We ran DFT-PBEsol on hexagonal iron germanide [P6/mmm] (without spin polarization) and found that its total energy with respect to the ferromagnetically initialised solution is 192.3 meV per Fe atom.

We ran DFT-r2SCAN on L10 iron palladium (without spin polarization) (remark: doubtful: it includes the strain energy of another functional's geometry) and found that its total energy with respect to the ferromagnetically initialised solution is 1675 meV per Fe atom.

When hexagonal ScTaFe4 [P-6m2] (without spin polarization) is calculated with DFT-PBE (remark: doubtful: it includes the strain energy of another functional's geometry), the total energy with respect to the ferromagnetically initialised solution is 102.3 meV per Fe atom.

We ran PBE+U on rhombohedral SbFeO3 [R3c] (AFM, alternating (0001) planes) (remark: doubtful: it includes the strain energy of another functional's geometry) and found that its total energy with respect to the ferromagnetically initialised solution is -945.5 meV per Fe atom.

When tetragonal CsFe2SiAs [I4mm] (without spin polarization) is calculated with optB88-vdW (remark: doubtful: it includes the strain energy of another functional's geometry), the total energy with respect to the ferromagnetically initialised solution is 108.3 meV per Fe atom.

We ran DFT-r2SCAN on wolframite-type iron tungstate (AFM, alternating (001) planes) (remark: doubtful: it includes the strain energy of another functional's geometry) and found that its total energy with respect to the ferromagnetically initialised solution is -18.75 meV per Fe atom.

When L12-ordered Fe3Pd (AFM, alternating (111) planes) is calculated with DFT-PBE (remark: doubtful: it includes the strain energy of another functional's geometry), the total energy with respect to the ferromagnetically initialised solution is 243.6 meV per Fe atom.

When antiperovskite Fe3GaN [Pm-3m] (without spin polarization) is calculated with DFT-PBEsol (remark: doubtful: it includes the strain energy of another functional's geometry), the total energy with respect to the ferromagnetically initialised solution is -30.23 meV per Fe atom.

When hexagonal Sc2FeO3S [P-6m2] (AFM, alternating (0001) planes) is calculated with DFT-PBE (remark: doubtful: it includes the strain energy of another functional's geometry), the total energy with respect to the ferromagnetically initialised solution is -1.78 meV per Fe atom.

When hexagonal Fe6GaSb [P-6m2] (without spin polarization) is calculated with DFT-r2SCAN (remark: doubtful: it includes the strain energy of another functional's geometry), the total energy with respect to the ferromagnetically initialised solution is 940.5 meV per Fe atom.

We ran WC on FeSb [P63/mmc] (no spin) (remark: doubtful: it includes the strain energy of another functional's geometry) and found that its total energy with respect to the ferromagnetically initialised solution is 108.8 meV per Fe atom.

We ran LAK on α-ferric oxide (without spin polarization) (remark: doubtful: it includes the strain energy of another functional's geometry) and found that its total energy with respect to the ferromagnetically initialised solution is 1432 meV per Fe atom.